B3LYP run on rhombohedral NaBe4As3 (space group R-3m, #166) finished: calculated band gap = 1.81 eV
HSE06+D3 run on monoclinic C14H12F4I2N2 (space group P21/c, #14) finished: calculated band gap = 4.44 eV
PBEsol+DMFT run on Cr3Ru7 (space group C2/m) finished: calculated band gap = 0.00 eV
rVV10 run on CH4N2O (space group Pnma), at 4 GPa (remark: doubtful: two programs disagree under rVV10) finished: calculated band gap = 4.72 eV
PBEsol+DMFT run on rhombohedral Nb6V7 (space group R-3m, #166) finished: calculated band gap = 0.00 eV
r2SCAN run on orthorhombic Ta6W5Nb (space group Immm, #71), -0.5% biaxial strain in the (001) plane finished: calculated band gap = 0.00 eV
HSE06 run on hexagonal lanthanum(III) fluoride (space group P63/mmc, #194), +2% uniaxial strain along [0001] finished: calculated band gap = 9.57 eV [expt.: unstrained LaF3 (P-3c1): band gap 10.0 eV (approximate value)]
HSE03 run on rocksalt indium monophosphide (space group Fm-3m, #225), +0.8% uniaxial strain along [110] finished: calculated band gap = 0.00 eV [expt.: unstrained InP (F-43m): band gap 1.3 eV (300 K)]
r²SCAN-L run on SnGeO3 (space group R-3) finished: calculated band gap = 2.19 eV
HSE12 run on orthorhombic Y2AlSi (space group Amm2, #38) finished: calculated band gap = 0.00 eV
r²SCAN+D3(BJ) run on triclinic C12H10N2Te2 (space group P1, #1), at 1.5 GPa finished: calculated band gap = 1.73 eV
rev-vdW-DF2 run on rhombohedral Ta5Si2C7 (space group R3m, #160), on the lattice of Ge5Si2C7 finished: calculated band gap = 0.00 eV
HSEsol run on TiZn2Al5 (space group C2/m), +2% biaxial strain in the (010) plane, other dimensions held finished: calculated band gap = 0.00 eV
LDA run on hexagonal ZrScZn4 (space group P63mc, #186) finished: calculated band gap = 0.00 eV
HSE06 run on cubic Nb2MoAl (space group Fm-3m, #225) finished: calculated band gap = 0.00 eV
HSE06 run on trigonal BaLuP2O8 (space group P-3m1, #164), +1% biaxial strain in the (0001) plane finished: calculated band gap = 0.00 eV
MVS run on hexagonal Ni3AuSn2 (space group P63/mmc, #194), +0.75% biaxial strain in the (0001) plane finished: calculated band gap = 0.00 eV
M06-HF run on orthorhombic magnesium tetraboride (space group Pnma, #62), +2.4% biaxial strain in the (100) plane finished: calculated band gap = 3.95 eV
HSE06 run on cubic MgScCuZn (space group F-43m, #216) finished: calculated band gap = 0.00 eV
DD-RSH-CAM run on monoclinic CH5NO2 (space group Pc, #7), at 1 GPa finished: calculated band gap = 9.90 eV
HISS run on monoclinic silicon monotelluride (space group C2, #5), +0.5% uniaxial strain along [100] finished: calculated band gap = 1.02 eV [expt.: unstrained SiTe (amorphous): optical gap 1.24 eV (mobility edge to mobility edge transition, pump-probe reflectivity)]
HSE06 run on orthorhombic Ag3Sn5 (space group Pmmm, #47) finished: calculated band gap = 0.00 eV
LDA run on KFeP (space group P4/nmm), at 1.5 GPa finished: calculated band gap = 0.00 eV
HSE06 run on tetragonal CoNiP (space group P4/nmm, #129), +3% biaxial strain in the (100) plane, other dimensions held finished: calculated band gap = 0.00 eV
rMS-RPBEl run on NbRu4Al3 (space group Cmmm) finished: calculated band gap = 0.00 eV
HSE06+D3(BJ) run on monoclinic antimony(V) chloride (space group P21/c, #14), at 1 GPa finished: calculated band gap = 2.95 eV
evGW@r²SCAN run on OsCl4 (space group Cmmm), +1% biaxial strain in the (001) plane finished: calculated band gap = 3.04 eV
mBEEF run on VPt2SSe5 (space group P3m1) finished: calculated band gap = 0.00 eV
r2SCAN run on tetragonal Sm4SbSe3 (space group I4/mmm, #139), -2% biaxial strain in the (001) plane finished: calculated band gap = 0.00 eV
HSE06 run on rhombohedral MgVN2 (space group R-3m, #166), spins ferromagnetic (remark: doubtful) finished: calculated band gap = 0.60 eV
r2SCAN run on tetragonal KLaZrSnO6 (space group I-4, #82), +2% biaxial strain in the (110) plane, other dimensions held finished: calculated band gap = 4.09 eV
r²SCAN+SOC run on Ti6IrBi (space group Pm-3) finished: calculated band gap = 0.00 eV